reaction Ti(CH3CH(CH3)O)3N* → Ti(CH3CH(CH3)O)3* + N* on N/Ti-terminated TiN(100) by RPBE//rev-vdW-DF2 (remark: the saddle has no imaginary mode on a rigid slab) → activation barrier from the adsorbed reactant 2.16 eV
splitting of an adsorbed C2H4 molecule into 2 CH2 adspecies on Si/Ti-terminated Ti5Si3(0001) by RPBE//rev-vdW-DF2 (remark: its magnetic state may differ from rev-vdW-DF2's; the program warned about an electronic state) → activation barrier from the adsorbed reactant 1.36 eV, energy of the transition state relative to the gas-phase reactant 0.29 eV
surface reaction AlH(ads) → Al(ads) + H(ads) on Co(0001) by RPBE//rev-vdW-DF2 (remark: the saddle is mainly another motion than the bond's breaking) → activation barrier from the adsorbed reactant 0.76 eV
the reaction AlCl3* → AlCl2* + Cl* on Al-terminated γ-TiAl(110) by r2SCAN+rVV10//rev-vdW-DF2 (remark: the same calculation in rev-vdW-DF2 missed its lab check; the slab's lower magnetic state isn't used) → activation barrier from the adsorbed reactant 0.28 eV, energy of the transition state relative to the gas-phase reactant -1.85 eV
SiCl3OC(CH3)(CHC(CH3)(O))(ads) → acac(ads) + SiCl3(ads) on NiSi(111) (Ni/Si-terminated), acac: acetylacetonate by rev-vdW-DF2 (remark: this method missed its lab check; a lower, chelated state may have been missed; only an estimate, as no saddle converged) → activation barrier from the adsorbed reactant 1.13 eV
chain-C6(ad) → CCCC(ad) + C2(ad) on the Si termination of NbSi2(10-12), chain-C6: a chain of bare carbon atoms by r2SCAN+rVV10//rev-vdW-DF2 (remark: the same calculation in rev-vdW-DF2 missed its lab check) → activation barrier from the adsorbed reactant 0.98 eV
SiCl3CH3* dissociation to SiCl2CH3* + Cl* on the CoSi(100) surface exposing both Co and Si by optB88-vdW//rev-vdW-DF2 (remark: the same calculation in rev-vdW-DF2 missed its lab check; an adsorbed state has a lower form, perhaps behind a barrier; DFT didn't follow the whole path) → activation barrier from the adsorbed reactant 0.37 eV
the reaction cyclo[C(C)CCHC(CC)CHCH]* → CCHC(CC)CHCHCC* on Ru(0001) precovered with 9.8 O per nm², 1.02 nm² cell by RPBE//rev-vdW-DF2 (remark: the layer rearranges into a higher form than its reference, and a lower one may exist) → activation barrier from the adsorbed reactant 1.25 eV
elementary step SiClI2* + * → SiClI* + I* on NiSi2(111) with Si termination by r2SCAN+rVV10//rev-vdW-DF2 (remark: the same calculation in rev-vdW-DF2 missed its lab check) → activation barrier from the adsorbed reactant 0.68 eV
reaction Ti(Cp)* → Ti(cyclo[CCHCHCHCH])* + H* on Si-terminated C54-TiSi2(111) by optB88-vdW//rev-vdW-DF2 (remark: the same calculation in rev-vdW-DF2 missed its lab check; the barrier may be too low, as DFT didn't follow the whole path) → activation barrier from the adsorbed reactant 1.94 eV
the reaction Al(CH3CH(CH2)CH3)I* → AlI* + CH3CH(CH2)CH3* on Al/Sc-terminated Al3Sc(111) by optB88-vdW//rev-vdW-DF2 (remark: the same calculation in rev-vdW-DF2 missed its lab check) → activation barrier from the adsorbed reactant 1.24 eV
reaction Al(C2H5)2(Cp)* → Al(C2H5)(Cp)* + C2H5* on Al-terminated RuAl(100) by rev-vdW-DF2 (remark: this method missed its lab check) → activation barrier from the adsorbed reactant 0.79 eV, energy of the transition state relative to the gas-phase reactant -1.02 eV
decomposition SiCl2F* → SiClF* + Cl* over Ni-terminated δ-Ni2Si(100), indexed with b < a < c by RPBE//rev-vdW-DF2 (remark: only an estimate, as no saddle converged) → activation barrier from the adsorbed reactant 0.38 eV
formation of MoCl4* and O* from MoOCl4* on the Mo/N-terminated β-Mo2N(001) slab by RPBE//rev-vdW-DF2 (remark: it probably has a faster way to split) → activation barrier from the adsorbed reactant 1.56 eV, energy of the transition state relative to the gas-phase reactant -2.78 eV
reaction Al(CH3CH(CH2)CH3)(dmap)* → Al(CH3CH(CH2)CH3)* + dmap* on Al/Ni-terminated NiAl(110), dmap: 1-dimethylamino-2-propoxide by r2SCAN+rVV10//rev-vdW-DF2 (remark: the same calculation in rev-vdW-DF2 missed its lab check; the saddle has no imaginary mode on a rigid slab; a much lower path may exist; DFT didn't follow the whole path) → activation barrier from the adsorbed reactant 1.43 eV
the reaction BHBr* → BBr* + H* on Mo(321) by rev-vdW-DF2 (remark: this method missed its lab check; the barrier may be too low, as DFT didn't follow the whole path) → activation barrier from the adsorbed reactant 0.41 eV
the reaction cyclo[CH2CH2CH2CH2CH2]* → cyclo[CH2CH2CH2CH2CH]* + H* on Hf/N-terminated HfN(100) by optB88-vdW//rev-vdW-DF2 (remark: the same calculation in rev-vdW-DF2 missed its lab check; the program warned about an electronic state) → activation barrier from the adsorbed reactant 1.28 eV, energy of the transition state relative to the gas-phase reactant 0.68 eV
SiH2N(CH3)2* → N(CH3)2* + SiH2* on Si-terminated RhSi(011) (MnP type, lattice parameters b < a < c) by optB88-vdW//rev-vdW-DF2 (remark: the same calculation in rev-vdW-DF2 missed its lab check) → activation barrier from the adsorbed reactant 0.55 eV
the reaction Mo(N(CH3)2)3* → Mo(N(CH3)2)2* + N(CH3)2* on Si-terminated hexagonal MoSi2(10-11) by RPBE//rev-vdW-DF2 (remark: the saddle has no imaginary mode on a rigid slab; the top lies below the separated reactants or products) → activation barrier from the adsorbed reactant -0.07 eV
reaction CH3CC(a) → CH2CC(a) + H(a) on PtSi(011), Si termination, b < a < c axis convention by optB88-vdW//rev-vdW-DF2 (remark: the same calculation in rev-vdW-DF2 missed its lab check) → activation barrier from the adsorbed reactant 1.25 eV
the reaction W((CH3)3CN)2* → W(CH3C(CH2)(CH3)N)((CH3)3CN)* + H* on Si-terminated tetragonal WSi2(112) by rev-vdW-DF2 (remark: this method missed its lab check) → activation barrier from the adsorbed reactant 1.51 eV
reaction Ir(EtCp)(cod)* → Ir(cod)* + (EtCp)* on Ir(111) precovered with 5.6 NH per nm², 1.61 nm² cell, cod: 1,5-cyclooctadiene by optB88-vdW//rev-vdW-DF2 (remark: the same calculation in rev-vdW-DF2 missed its lab check on clean surfaces' barriers; the layer has a lower arrangement that the search missed; the layer rearranges into a higher form than its reference, and a lower one may exist; the search may have missed a lower arrangement of the layer; the path may rise further; only an estimate, as no saddle converged) → activation barrier from the adsorbed reactant 2.05 eV, energy of the transition state relative to the gas-phase reactant 0.68 eV
the reaction Al(CH3CH(CH2)CH3)3F* → Al(CH3CH(CH2)CH3)3* + F* on Al-terminated Al3Ti(110) by RPBE//rev-vdW-DF2 (remark: only an estimate, as no saddle converged) → activation barrier from the adsorbed reactant 0.67 eV
elementary step AlF3* + * → AlF2* + F* on Al3Ta(110) with Al termination by rev-vdW-DF2 (remark: this method missed its lab check; the top lies below the separated reactants or products) → activation barrier from the adsorbed reactant 0.74 eV, energy of the transition state relative to the gas-phase reactant -1.65 eV
N2H4* → NH2NH* + H* on Rh(111) precovered with 3.0 CH2CHCH2/nm², 1.01 nm² of surface per periodic cell by RPBE//rev-vdW-DF2 → activation barrier from the adsorbed reactant 0.92 eV, reverse activation barrier from the separately adsorbed products 1.03 eV, energy of the transition state less that on the clean surface, both relative to the gas 0.68 eV
elementary step SiHCl2* + * → SiCl2* + H* on Mo3Si(110) with Si termination by optB88-vdW//rev-vdW-DF2 (remark: the same calculation in rev-vdW-DF2 missed its lab check) → activation barrier from the adsorbed reactant 0.45 eV
elementary step C2H6* + * → C2H5* + H* on CoSi2(111) with Si termination by rev-vdW-DF2 (remark: this method missed its lab check) → activation barrier from the adsorbed reactant 1.20 eV, energy of the transition state relative to the gas-phase reactant 1.00 eV
reaction Pt(MeCp)(CH3)* → Pt(MeCp)* + CH3* on Pt(111) by rev-vdW-DF2 (remark: this method missed its lab check) → activation barrier from the adsorbed reactant 0.60 eV
reaction SiH2F* → SiH2* + F* on Ru/Si-terminated CsCl-type RuSi(110) by rev-vdW-DF2 (remark: this method missed its lab check) → activation barrier from the adsorbed reactant 0.89 eV
CH2NH* dissociation to CH2N* + H* on the RhAl(110) surface exposing both Al and Rh by RPBE//rev-vdW-DF2 → activation barrier from the adsorbed reactant 0.91 eV, energy of the transition state relative to the gas-phase reactant 0.37 eV
elementary step O2* → 2 O* on IrAl(110) with mixed Al/Ir termination by r2SCAN+rVV10//rev-vdW-DF2 (remark: the same calculation in rev-vdW-DF2 missed its lab check; it probably has a faster way to split; the saddle is mainly another motion than the bond's breaking) → activation barrier from the adsorbed reactant 0.10 eV, energy of the transition state relative to the gas-phase reactant -1.10 eV
the reaction CHC(O)O* → CO2* + CH* on Cu(111) by r2SCAN+rVV10//rev-vdW-DF2 (remark: the same calculation in rev-vdW-DF2 missed its lab check) → activation barrier from the adsorbed reactant 0.87 eV